| formula | space group | method | result |
|---|---|---|---|
| ScRuRhSi2 | I-4m2 | r²SCAN | ⟨q_Bader⟩(Sc) 1.68 e; ⟨q_Bader⟩(Ru) -1.22 e; ⟨q_Bader⟩(Rh) -1.27 e; ⟨q_Bader⟩(Si) 0.40 e |
| thortveitite-type Y₂Si₂O₇ | - | r²SCAN | ⟨q_Bader⟩(Y) 2.31 e; ⟨q_Bader⟩(Si) 3.33 e; ⟨q_Bader⟩(O) -1.61 e |
| SrIrIO₆ | P312 | r²SCAN | ⟨q_Bader⟩(Sr) 1.72 e; ⟨q_Bader⟩(Ir) 1.63 e; ⟨q_Bader⟩(I) 3.25 e; ⟨q_Bader⟩(O) -1.10 e |
| Ba₂VS₃F₂ | Pnma | r²SCAN | ⟨q_Bader⟩(Ba) 1.63 e; ⟨q_Bader⟩(V) 1.59 e; ⟨q_Bader⟩(S) -1.04 e; ⟨q_Bader⟩(F) -0.86 e |
| KPuSn2F8 | P-1 | r2SCAN+U | ⟨q_Bader⟩(K) 0.91 e; ⟨q_Bader⟩(Pu) 2.33 e; ⟨q_Bader⟩(Sn) 1.61 e; ⟨q_Bader⟩(F) -0.81 e |
| C₃H₅BrN₂O | P2₁/c | r2SCAN+rVV10 | ⟨q_Bader⟩(C) 0.64 e; ⟨q_Bader⟩(H) 0.33 e; ⟨q_Bader⟩(O) -0.72 e; ⟨q_Bader⟩(N) -1.06 e; ⟨q_Bader⟩(Br) -0.73 e |
| K₅Np₃O₁₂ | P-62m | r2SCAN+U | ⟨q_Bader⟩(K) 0.86 e; ⟨q_Bader⟩(Np) 2.82 e; ⟨q_Bader⟩(O) -1.07 e |
| C8H10Cd2N4O10S | P-1 | r2SCAN+rVV10 | ⟨q_Bader⟩(Cd) 1.42 e; ⟨q_Bader⟩(C) 0.93 e; ⟨q_Bader⟩(O) -1.32 e; ⟨q_Bader⟩(N) -1.33 e; ⟨q_Bader⟩(H) 0.42 e; ⟨q_Bader⟩(S) 4.08 e |